{"formula": "gas-phase reaction TaF4(OtBu) → TaF3(OtBu) + F", "xc": "PBE0-D3(BJ)", "Ta-F bond distance to the departing ligand in the reactant complex [Å]": 1.890, "summed Wiberg-Mayer bond order to the departing ligand": 0.75, "relaxed force constant (1/compliance constant) of the scissile bond [N/m]": 390, "atoms-in-molecules (AIM) charge on the leaving ligand in the reactant [e]": -0.69, "electronic bond dissociation energy without fragment relaxation [kJ mol⁻¹]": 673}
{"formula": "RuAl (ruthenium aluminide)", "sg": "Pm3̄m", "case": "random distribution of S on the Al sublattice, concentration 6% on the aluminum sublattice, 2.8 per 100 sites overall, frozen ions, orientationally averaged", "xc": "PBEsol + Kubo-Greenwood", "remark": "not checked against measurements", "electrical resistivity in the T → 0 limit [micro-ohm cm]": 9.2, "specific residual resistivity of the defects ρ_0/c [μΩ cm per % of sites]": 3.3}